DFT results

Compound	Case	Theory	Remark	¹⁷O NMR quadrupolar coupling parameter C_Q [MHz]
low-density amorphous structure of InGaZnO$_4$ at 4.75 grams per cubic centimetre	O atom (bonded to 3 In at 2.01 to 2.11 Å), defect-free, melt-quenched sample 6	LAK on r2SCAN geometries	such values missed their lab check; a learned potential made the glass	4.58